Hf2MnIr (110) surface [No. 123], slab thickness = 11.2 Å
functional: LDA
remark: doubtful: it includes the strain energy of another functional's geometry
γ_surf: 2.85 J m-2

Nb4Pt [Fmmm], (100) surface, 3.4 Å film
functional: HSE06
remark: doubtful: it includes the strain energy of another functional's geometry
γ_surf: 2.56 J m-2

AlTiTaO6 (100) surface [No. 102], slab thickness = 4.6 Å
functional: HSE06
γ_surf: 1.00 J m-2

InGa4NAs4 (010) surface [No. 8], slab thickness = 7.8 Å
functional: PET-OMAD-S (machine-learned potential)
γ_surf: 0.49 J m-2

ZrNb3Al2C2 [P3m1], (11-20) surface, 4.7 Å film
functional: PBEsol
γ_surf: 2.62 J m-2

YMoN3 (010) surface [No. 11], slab thickness = 3.6 Å
functional: HSE06
γ_surf: 1.03 J m-2

SrMgAg2Zn2 [P-3m1], (11-20) surface, 6.8 Å film
functional: r²SCAN
γ_surf: 0.88 J m-2

Sr2Cu (010) surface [No. 12], slab thickness = 8.6 Å
functional: SevenNet-l3i5 (machine-learned potential)
γ_surf: 0.30 J m-2

Bi2SeO6 (110) surface [No. 68], slab thickness = 10.7 Å
functional: rVV10
remark: doubtful: it includes the strain energy of another functional's geometry
γ_surf: 0.57 J m-2

MnAgZn [P4/nmm], (100) surface, 4.2 Å film
functional: PET-OMat-S (machine-learned potential)
γ_surf: 1.34 J m-2

Ti6CoCu [I4/mmm], (100) surface, 4.2 Å film
functional: PET-OMat-S (machine-learned potential)
γ_surf: 1.46 J m-2

TaWAu [P4/nmm], (100) surface, 8.2 Å film
functional: LDA
remark: doubtful: it includes the strain energy of another functional's geometry
γ_surf: 2.85 J m-2

HgAlSCl (11-20) surface [No. 156], slab thickness = 9.1 Å
functional: r²SCAN
γ_surf: 0.25 J m-2

Hf2ZnC [Cmcm], (001) surface, 8.9 Å film
functional: PBEsol
γ_surf: 1.93 J m-2

Ga4AlAs5 (010) surface [No. 8], slab thickness = 4.0 Å
functional: LDA
remark: doubtful: it includes the strain energy of another functional's geometry
γ_surf: 0.71 J m-2

La4Pd2Ag5 [P2/m], (100) surface, 14.8 Å film
functional: MACE-MPA-0 (machine-learned potential)
γ_surf: 0.70 J m-2

YTaIr2Sb2 (110) surface [No. 31], slab thickness = 12.0 Å
functional: HSE06
remark: doubtful: it includes the strain energy of another functional's geometry
γ_surf: 1.92 J m-2

CsHO (010) surface [No. 62], slab thickness = 8.6 Å
functional: PBEsol
γ_surf: 0.30 J m-2

NbCuSn [Pnma], (010) surface, 7.8 Å film
functional: WC
remark: doubtful: it includes the strain energy of another functional's geometry
γ_surf: 1.79 J m-2

InGa2BAs4 (11-20) surface [No. 160], slab thickness = 9.8 Å
functional: r²SCAN
γ_surf: 0.41 J m-2

CsReCl6 (11-20) surface [No. 148], slab thickness = 14.0 Å
functional: PET-OMat-S (machine-learned potential)
γ_surf: 0.03 J m-2

FeCoNi2 (11-20) surface [No. 164], slab thickness = 4.9 Å
functional: PBEsol
γ_surf: 2.78 J m-2

Cs2KCrBr6 [Fm-3m], (110) surface, 15.7 Å film
functional: r²SCAN
γ_surf: 0.18 J m-2

MgAu6Zn5 [Immm], (001) surface, 19.7 Å film
functional: HISS
remark: doubtful: it includes the strain energy of another functional's geometry
γ_surf: 0.98 J m-2